Calculated properties

According to PET-OMat-S (machine-learned potential), Sb substituting for Sn (next to 2 Ge and 2 Sn) in Sn3SiGe4 [Pmm2] (1 in 12) has a substitutional energy of 0.24 eV.
According to PBEsol, Co substituting for Fe (Co_Fe) in Fe3MnSi4 [R3] (1 in 12) has a substitutional energy of -0.06 eV.